DFT results

ErPd2Si (Pnma) | DFT (r2SCAN) | ΔHf: -1.0 eV per atom
TiV2GeB4 (P-6m2) | DFT (r2SCAN) | ΔHf: -0.8 eV per atom
NaTi2O4 (P2/m) | r2SCAN+U | ΔHf: -3.0 eV per atom
tetragonal LaCuSb2 (P4/nmm), spin-restricted | DFT (r2SCAN) | ΔHf: -0.8 eV per atom
cubic K3SbS4 (I-43m) | DFT (PBE) | ΔHf: -0.9 eV per atom
trigonal BiFeIrO6 (P312) | r2SCAN+U | ΔHf: -1.2 eV per atom
orthorhombic YSeBr (Pmmn) | r2SCAN+rVV10 | ΔHf: -2.2 eV per atom
orthorhombic Li5FeO4 (Aea2) | DFT (PBE) | ΔHf: -1.8 eV per atom
Lu3TaO4N2 (P21/c) | hybrid DFT (HSE06) | ΔHf: -2.7 eV per atom
BaFe2O2S2 (Pmna) | DFT (r2SCAN) | ΔHf: -1.7 eV per atom
orthorhombic SrZn2 (Cmcm), spin-restricted | DFT (r2SCAN) | ΔHf: 0.0 eV per atom
Rb2TiVF11 (I4mm), no spin | DFT (r2SCAN) | ΔHf: -3.3 eV per atom
cubic Rh2InPb (Fm-3m) | DFT (r2SCAN) | ΔHf: -0.2 eV per atom
Cs2NaCrF5 (P4/mmm) | DFT (r2SCAN) | ΔHf: -2.9 eV per atom
PaPtGe (F-43m) | DFT (r2SCAN) | ΔHf: -0.8 eV per atom
trigonal Ba4Ac2GeTe5 (P-3m1) | r2SCAN+rVV10 | ΔHf: -1.9 eV per atom
usovite-type Ba2CaCuFe2F14 | r2SCAN+U | ΔHf: -3.3 eV per atom
rhombohedral SrCa2MoO6 (R3), spin-restricted | DFT (r2SCAN) | ΔHf: -2.9 eV per atom
monoclinic Pb2HgCl6 (C2/m), spin-restricted | DFT (r2SCAN) | ΔHf: -1.2 eV per atom
cubic Li14MgO8 (F-43m) | DFT (r2SCAN) | ΔHf: -2.0 eV per atom
monoclinic RhIrSb2 (P21/m), spin-restricted | DFT (r2SCAN) | ΔHf: -0.4 eV per atom
hexagonal Ti4GeSiC2 (P-6m2) | DFT (r2SCAN) | ΔHf: -0.9 eV per atom
rhombohedral Na2NiPdF6 (R3) | DFT (r2SCAN) | ΔHf: -2.3 eV per atom
KLaPt2S6 (C2/m) | DFT (r2SCAN) | ΔHf: -1.0 eV per atom
As2TeSe2 (R3m) | r2SCAN+rVV10 | ΔHf: -0.1 eV per atom
tetragonal Li2MgHfO4 (I-4m2) | DFT (r2SCAN) | ΔHf: -3.0 eV per atom
Co3Zn (P63/mmc) | DFT (PBE) | ΔHf: 0.1 eV per atom
LuIrF6 (R-3) | DFT (PBE) | ΔHf: -2.6 eV per atom
Lu3AgAu2In3 (P-62m) | DFT (r2SCAN) | ΔHf: -0.7 eV per atom
tetragonal Tl3TaS4 (I-42d) | DFT (r2SCAN) | ΔHf: -0.8 eV per atom
trigonal NiGaF6 (P312) | r2SCAN+U | ΔHf: -2.3 eV per atom
orthorhombic AgAlTeSe (I212121) | HSEsol | ΔHf: -0.6 eV per atom